Compound	System	Method	Remark	Result
wurtzite Al₀.₆₇Sc₀.₃₃N with 6.25% Ca on the cation sublattice compensated by V_N on 2.08% of N sites	σ = 0, Al₂₉Sc₁₆Ca₃N₄₇ SQS (one configuration), homogeneous P reversal, wurtzite → h-BN-like → inverted wurtzite	r2SCAN+rVV10	-	volume per cation at the transition state 22.86 Å3; saddle-point c/a ratio 1.283; calculated electronic band gap (at the transition state) 1.3 eV
P21/c monoclinic phase of HfO₂ with Ti dopants occupying 12.5% of cation sites	lattice-matched to the polar phase's (111) plane under -2% biaxial strain, own minimum-energy orientation, cation disorder from a single Hf₂₈Ti₄O₆₄ SQS	r2SCAN+rVV10	the monoclinic phase is strongly distorted	average volume per cation 33.57 Å3; mean in-plane stress (tensile positive) -4.2 GPa
polar orthorhombic (Pca21) Hf0.5Zr0.5O2 with Sc on 6.25% of the cation sites and F on 3.12% of the anion sites	stress-free, one quasi-random Hf15Zr15Sc2O62F2 cell	r2SCAN+rVV10	-	average volume per cation 33.49 Å3; average polar distortion amplitude per anion, measured from the fluorite positions 0.285 Å
wurtzite AlN:Hf with 6.25% cation-site substitution and 2.08% of cation sites vacant for charge compensation	σ = 0, Al₄₄Hf₃N₄₈ SQS (one configuration), homogeneous P reversal, wurtzite → h-BN-like → inverted wurtzite	r2SCAN+rVV10	-	volume per cation at the transition state 20.11 Å3; saddle-point c/a ratio 1.290; calculated electronic band gap (at the transition state) 3.4 eV
polar orthorhombic (Pca21) Hf0.5Zr0.5O2 with Al on 6.25% of the cation sites and compensating vacancies on 1.56% of the O sites	(111) film at -1% biaxial strain, one quasi-random Hf15Zr15Al2O63 cell	r2SCAN+rVV10	-	average volume per cation 32.89 Å3; average polar distortion amplitude per anion, measured from the fluorite positions 0.234 Å; mean in-plane stress (tensile positive) -3.4 GPa
polar orthorhombic HfO₂ (space group Pca2_1) with 6.25% of the cations replaced by La and 6.25% by Nb	stress-free, one Hf₂₈La₂Nb₂O₆₄ SQS, most favourable unconstrained ferroelectric reversal path identified in a cell of 32 f.u.	r2SCAN+rVV10	-	volume per cation at the transition state 33.97 Å3; calculated electronic band gap (at the transition state) 3.7 eV
wurtzite AlN with 8.33% Ca and 8.33% Hf on the cation sublattice	σ = 0, single SQS configuration, Al₄₀Ca₄Hf₄N₄₈	r2SCAN+rVV10	-	average volume per cation 22.40 Å3; ratio of the c to the a lattice parameter 1.575; u_avg (wurtzite internal parameter) 0.3866
vacancy-compensated Mg-doped ZrO₂ (monoclinic, P21/c) with 3.12% Mg on cation sites and 1.56% vacancies on O sites	lattice-matched to the polar phase's (111) plane under -1% biaxial strain, own minimum-energy orientation, cation disorder from a single Zr₃₁MgO₆₃ SQS	r2SCAN+rVV10	the monoclinic phase is strongly distorted	average volume per cation 34.95 Å3; mean in-plane stress (tensile positive) 1.0 GPa